Ag$_{3}$Al$_{5}$ (Cm), (010) slab, film thickness 7.3 Å by PBEsol → calculated bandgap energy 0.00 eV
4H-Ge, (10-11) slab, 7.6-Å-thick slab passivated with hydrogen by WC → calculated bandgap energy 1.08 eV
Sc$_{4}$WRu$_{5}$ (P4/mmm), (110) slab, film thickness 8.9 Å by r2SCAN → calculated bandgap energy 0.00 eV
SrInAlS$_{4}$ (P4/nbm) by PBEsol → calculated bandgap energy 2.03 eV
Y$_{5}$SiSe$_{4}$ (I4/m), (100) slab, film thickness 18.1 Å by HSE06 → calculated bandgap energy 0.00 eV
BaSr$_{2}$Ca$_{4}$ (P3m1), (11-20) slab, film thickness 8.0 Å by HSE06 → calculated bandgap energy 0.00 eV
AgBS$_{2}$ (I-42d) by HSE06 → calculated bandgap energy 3.04 eV
InTeS (Cmcm), (001) slab, film thickness 14.2 Å by LDA → calculated bandgap energy 0.00 eV
Y$_{4}$PoTe$_{3}$ (Pm-3m) by rev-vdW-DF2 → calculated bandgap energy 0.00 eV
TaNbVW, slab model of the (110) surface, ~11 Å thick, outermost Nb replaced by Hf by r2SCAN → calculated bandgap energy 0.00 eV
Sc$_{3}$RhCu$_{2}$ (P-3m1), (10-10) slab, film thickness 7.8 Å by r2SCAN → calculated bandgap energy 0.00 eV
Ti3Al7 (C2/m), (110) surface, 11.2 Å film by LDA → calculated bandgap energy 0.00 eV